Calculated properties

tetragonal Sr2AgAu3Al4 in P-4m2
functional: r2SCAN meta-GGA
mean Bader charge (Sr): 1.40 e
mean Bader charge (Ag): -1.11 e
mean Bader charge (Au): -2.48 e
mean Bader charge (Al): 1.43 e

tetragonal Ni9AlSi2 in P4/mmm
functional: r2SCAN meta-GGA
mean Bader charge (Ni): -0.33 e
mean Bader charge (Al): 2.06 e
mean Bader charge (Si): 0.46 e

ZrTi3Fe2 in P4/mmm
functional: r2SCAN meta-GGA
mean Bader charge (Zr): -0.08 e
mean Bader charge (Ti): 0.96 e
mean Bader charge (Fe): -1.40 e

cubic YbCo4P12 in Im-3
functional: r2SCAN meta-GGA
mean Bader charge (Yb): 1.49 e
mean Bader charge (Co): 0.16 e
mean Bader charge (P): -0.18 e

tetragonal V2PdPt in P4/mmm
functional: r2SCAN meta-GGA
mean Bader charge (V): 1.04 e
mean Bader charge (Pd): -0.77 e
mean Bader charge (Pt): -1.32 e

orthorhombic Cs2AgCaBr5 in Cmc21
functional: r2SCAN+rVV10
mean Bader charge (Cs): 0.84 e
mean Bader charge (Ag): 0.45 e
mean Bader charge (Ca): 1.57 e
mean Bader charge (Br): -0.74 e

monoclinic IrPtBi4 in P2/m
functional: r2SCAN+rVV10
mean Bader charge (Ir): -0.88 e
mean Bader charge (Pt): -0.88 e
mean Bader charge (Bi): 0.44 e

rhombohedral Y2Mg2Cu15 in R-3m
functional: r2SCAN meta-GGA
mean Bader charge (Y): 1.73 e
mean Bader charge (Mg): 1.51 e
mean Bader charge (Cu): -0.43 e

monoclinic Pd4Au5Ga in C2/m
functional: r2SCAN meta-GGA
mean Bader charge (Pd): -0.04 e
mean Bader charge (Au): -0.12 e
mean Bader charge (Ga): 0.74 e

tetragonal Sb2O(SO4)2 in P41212
functional: r2SCAN meta-GGA
mean Bader charge (Sb): 2.15 e
mean Bader charge (S): 4.08 e
mean Bader charge (O): -1.39 e

tetragonal Ba2Au3Zn4In in P-4m2
functional: r2SCAN meta-GGA
mean Bader charge (Ba): 1.30 e
mean Bader charge (Au): -1.03 e
mean Bader charge (Zn): 0.13 e
mean Bader charge (In): -0.06 e

orthorhombic Cu3Te2Se in Imm2
functional: r2SCAN meta-GGA
mean Bader charge (Cu): 0.31 e
mean Bader charge (Te): -0.18 e
mean Bader charge (Se): -0.57 e